Au3AgZn4 (space group R-3m, no. 166), [0001]–[11-20] shear strain: +3.38% / DFT-r2SCAN / theoretical E_gap 0.0 eV
FrBe2BO3F2 (space group R32, no. 155), +2% biaxial strain parallel to (0001), zero out-of-plane strain / DD-r2SCANH / theoretical E_gap 9.9 eV